Simulation summary

r²SCAN gives an added nitrogen atom in amorphous Ru72B28 (avg. across cells) (remark: not checked against measurements; a most stable site has a host atom moved to another place, and a lower one may have been missed; an unconverged hop may be higher; a learned potential made the glass) a zero-point correction to the activation energy of diffusion of -0.03 eV.

HSE06 ΔSCF on r²SCAN+rVV10 geometries predicts that a surface Si atom (bonded to 3 C, and to Br of the adsorbate; level with the adsorbate-free surface's top heavy atom) beside reacted HBr (split into Br (on Si) and H (on C)) on bare 4H-SiC(11-20) (θ = 0.93 nm⁻²) (remark: its lab check passed, but had no case like this; other products may be lower) has a Si 2p3/2 core-level binding energy (CLBE, from the surface's pre-adsorption vacuum level, aligned to one measured peak) of 105.59 eV and a XPS chemical shift of Si 2p3/2 from the substrate component of 0.03 eV.

optB88-vdW//rev-vdW-DF2 predicts that the reaction AlHBr2* → AlBr2* + H* on Al-terminated D023-ZrAl3(110) (remark: this method puts whole depositions too far uphill) has a ΔEr (each adsorbed species calculated separately) of 0.17 eV.

HSE06 + transition-state theory with r²SCAN prefactors predicts that F interstitial in amorphous In-Ga-Zn-O (In:Ga:Zn = 5:1:3) (mean value over the sites) (remark: a learned potential made the glass; not checked against measurements; a lower hop is often missed; one hop doesn't show how mobile it is) has a log10 Γ for the lowest-barrier hop of F to another site, Γ in s⁻¹, q = -1, 100 °C of 0.2, a log10 Γ for the lowest-barrier hop of F to another site, Γ in s⁻¹, q = -1, 250 °C of 3.9 and a log10 Γ for the lowest-barrier hop of F to another site, Γ in s⁻¹, q = -1, 400 °C of 5.9.

r²SCAN predicts that germanium interstitial in amorphous TiO2 (charge state +2, EF at midgap, averaged over the lowest-energy site of each cell) (remark: not checked against measurements; a learned potential made the glass) has an insertion energy relative to bulk Ge of -1.54 eV and an incorporation energy relative to an isolated Ge atom of -5.42 eV.

r²SCAN gives an O atom (bonded to 4 In; 3.26 Å from the defect) at interstitial H (charge -1; as a hydroxyl; nearest metals In at 2.6 Å, Ga at 2.6 Å, In at 2.6 Å, In at 2.6 Å and Ga at 2.9 Å) in amorphous In-Ga-Zn oxide (In:Ga:Zn = 3:2:1) (remark: not checked against measurements; a learned potential made the glass; it may ionize in a larger cell; metals trap two of the electrons, and in HSE06 such forms are almost never as stable as charge +1; without the cell's charged background, about 0.2 eV higher per unit of positive charge; with the core hole its sign may differ) an initial-state O 1s core-level binding energy shift relative to the O average in the defect-free film of -0.01 eV and an initial-state oxygen 1s core-electron binding energy minus that of the same atom without the defect of 0.07 eV.

rev-vdW-DF2 predicts that the band of the bend of OH bonded to Al (4 modes per cell) at the reacting site before the step O-H* + HfCl4 → O-HfCl3* + HCl on hydroxylated α-Al2O3(1-102) with terminal and bridging OH densities of 4.1 and 4.1 nm⁻² (1.2 nm² surface cell) (remark: such values missed their lab check in r2SCAN+rVV10) has an intensity-weighted band center in the harmonic approximation of 746 cm^-1.

r²SCAN predicts that Ge at the C position in cubic zirconium carbide (space group Fm-3m, No. 225) has a net Bader charge of germanium of -1.32 e, a local magnetic moment on Ge of 0 μB, a relaxation volume of 13.2 Å^3 and a closest Ge-Zr contact of 2.52 angstrom.

LAK on r²SCAN geometries predicts that a Zn atom (bonded to 4 O; 2.41 Å from the defect) at interstitial H (charge -1; as a hydroxyl; nearest metals Zn at 2.4 Å, Zn at 2.6 Å, Zn at 2.7 Å, Zn at 2.9 Å and Zn at 3.0 Å) in amorphous In-Zn oxide (In:Zn = 1:5) (remark: such values missed their lab check; a learned potential made the glass; it may ionize in a larger cell; metals trap two of the electrons, and in HSE06 such forms are almost never as stable as charge +1) has a ⁶⁷Zn NQCC (C_Q) of 16.8 MHz.

HSE06 ΔSCF on r²SCAN+rVV10 geometries gives a Cl atom (in Cl3Zr; bonded to Zr, and to Hf of the surface) of the adsorbed product of the step O-H* + ZrCl4 → O-ZrCl3* + HCl on a-HfO2 with OH coverage of 6.7 nm⁻² (θ = 0.84 nm⁻²) (remark: not checked against measurements; one small patch, and a learned potential made the glass; the product may have lower forms) a Cl 2p3/2 XPS chemical shift referenced to the Cl atom bonded to Zr in the free ZrCl4 molecule of -2.83 eV.

optB88-vdW on rev-vdW-DF2 geometries gives an ordered monolayer of the thiol C18H38S (R-SH → RS* + ½ H2, R = octadecyl) on uncovered β-Mo2N (001) surface (remark: not checked against measurements; r2SCAN+rVV10's magnetism here may be an artefact; the uncoated surface has a lower, rebuilt form; a small difference, which magnifies errors) an incremental reaction energy per added molecule (3.69 → 5.54 nm⁻², negative if exothermic) of -3.8 eV.

HISS gives Sb on Ga's site in beta-Ga2O3 (space group C2/m) (on the Ga site with 6 O neighbours at a mean 2.00 Å, net spin 0 μB at charge +2 and 1 μB at charge +1) (remark: one charge is never the lowest (negative U); from an extrapolated curve; such values missed their lab check) an E(q = +1, Req of q = +2) − E(q = +1, Req of q = +1) of 1.33 eV and a Huang–Rhys factor in charge state +1, starting from the geometry of charge state +2 of 27.